Calculated properties

Within GGA-PBEsol, Fe2CoMn3 (space group P2/m) is found to have a shortest bond length from Mn to its first coordination sphere of 2.416 Å and a largest Mn–ligand distance in the first coordination shell of 2.446 Å.

Within GGA-PBEsol, MnCu₂TeO₆ (space group R3) (biaxially strained by -0.75% in the (0001) plane) (remark: doubtful: the result may have an error that comes from the set-up or the analysis) is found to have a shortest bond length from Mn to its first coordination sphere of 1.916 Å.

Sc₂Mn₂Ga₂C (space group C2/m) was studied in GGA-PBEsol, where its shortest bond length from Mn to its first coordination sphere equals 1.827 Å and its largest Mn–ligand distance in the first coordination shell equals 1.827 Å.